According to LDA, Fe substituting for Ge in GeAs2Te4 [R-3m] (14.3% Fe) has a net spin magnetization integrated over the cell of 4 μ_B and a highest spin moment of any atom of 3.028 μ_B.

At the r²SCAN level, orthorhombic MnRu3(100) [Pmmn, no. 59] (t_film = 8.3 Å) (remark: doubtful) shows a near-Fermi-level density of states (DOS, window half-width ≈ 0.2 eV) of 0.775 states/eV per atom, a spin polarisation near the Fermi level of 10.11 % and a highest spin moment of any atom of 3.891 μ_B.

At the rVV10 level, HfCo2Ga [P4/mmm] (remark: doubtful: the average over energy may be far from the value at the Fermi level itself, and can even change the other way) shows a near-Fermi-level density of states (DOS, window half-width ≈ 0.4 eV) of 0.727 states/eV per atom.

At the HSE06 level, monoclinic Hf2NiGe2(010) [C2/m, no. 12] (t_film = 5.9 Å) (remark: doubtful: it includes the strain energy of another functional's geometry) shows a surface energy γ of 2.26 J/m2.